r2SCAN+rVV10 run on NaUCl6 in C2/m, monoclinic finished: conduction-band effective mass at 16° from [101] = 4.3 m0, electron mass parallel to the b-axis = 13 m0, conduction-band effective mass at 15° from [10−1] = 16 m0
r2SCAN+rVV10 run on C22H30MgN4O12 in P-1, triclinic finished: electron effective mass along a direction 6° from [001] = 10 m0, effective mass of electrons at an angle of 11° to the normal of the (100) plane = 23 m0, effective electron mass at 8° to the b* axis = 35 m0
r2SCAN run on La3AmZr4O14 in R-3m, rhombohedral finished: effective mass of electrons in the (001) plane = 15 m0
r2SCAN+rVV10 run on (N2H6)(C2O2N8) in P-1, triclinic finished: electron m* (∥ a) = 1.4 m0, m_e* (3° from c*) = 18 m0, effective electron mass at 12° to the b* axis = 41 m0
r2SCAN+rVV10 run on RbNbOBr4 in C2, monoclinic finished: electron effective mass along c = 1.1 m0, electron mass parallel to the b-axis = 5.8 m0, electron effective mass m* parallel to the reciprocal axis a* = 21 m0
r2SCAN+rVV10 run on LiY(BH4)4 in P-42m, tetragonal finished: effective mass of electrons in the (001) plane = 3.2 m0, electron effective mass along c = 2.7 m0
r2SCAN run on Ba2Y2O5 in P4/mmm, tetragonal finished: effective mass of electrons in the (001) plane = 0.87 m0, electron effective mass along c = 0.56 m0
r2SCAN+rVV10 run on CdS in Pmmn, orthorhombic finished: electron mass parallel to the b-axis = 0.18 m0, electron m* (∥ a) = 0.19 m0, electron effective mass along c = 0.21 m0; vs measured: CdS (P63mc): electron mass = 0.21 m_e (single crystal, in the basal plane), electron mass = 0.2 m_e (single crystal, along c)
r2SCAN+rVV10 run on MnP2S6 in C2, monoclinic finished: electron mass parallel to the b-axis = 2.2 m0, electron m* (∥ a) = 2.7 m0, conduction-band effective mass normal to the (001) plane = 29 m0
r2SCAN run on Ca3La3(BO3)5 in P63mc finished: electron effective mass along c = 46 m0
r2SCAN run on dolerophanite (Cu2O(SO4)) finished: electron mass parallel to the b-axis = 6.3 m0, effective mass of electrons at an angle of 19° to the normal of the (100) plane = 14 m0
r2SCAN+U run on Sm5V2O12 in C2/m, monoclinic finished: electron mass parallel to the b-axis = 0.96 m0
r2SCAN+rVV10 run on La2(C3H2O6)3·6H2O in R32, rhombohedral finished: electron effective mass along c = 39 m0
r2SCAN+rVV10 run on C17H13NO3 in P-1, triclinic finished: conduction-band effective mass at 11° from [011] = 1.9 m0, conduction-band effective mass at 6° from [01−1] = 6.1 m0, effective mass of electrons at an angle of 9° to the normal of the (100) plane = 13 m0
r2SCAN+rVV10 run on Sr2PaScBi4 in P2/m, monoclinic finished: conduction-band effective mass at 4° from [101] = 0.88 m0, electron mass parallel to the b-axis = 0.95 m0, conduction-band effective mass at 7° from [10−1] = 3.6 m0
r2SCAN+U+rVV10 run on Ni(H2PO4)2·2H2O in P2_1/c, monoclinic finished: electron mass parallel to the b-axis = 45 m0